DFT results

When BaCa3(CO3)4 (R32) is calculated with r²SCAN, the average Bader volume of Ba is 24.3 Å³, the average Bader volume of Ca is 12.2 Å³, the average Bader volume of C is 3.3 Å³ and the average Bader volume of O is 16.3 Å³.
When tetragonal Hf5Rh3 (P4/mmm) is calculated with r²SCAN, the average Bader volume of Hf is 15.8 Å³ and the average Bader volume of Rh is 21.7 Å³.
We ran r²SCAN on triclinic K6NaORb (P1) and found that its average Bader volume of Rb is 97.8 Å³, its average Bader volume of K is 40.7 Å³, its average Bader volume of Na is 139.5 Å³ and its average Bader volume of O is 24.1 Å³.
When orthorhombic Ga2S4Sr (Cccm) is calculated with r²SCAN, the average Bader volume of Sr is 19.5 Å³, the average Bader volume of Ga is 12.1 Å³ and the average Bader volume of S is 30.2 Å³.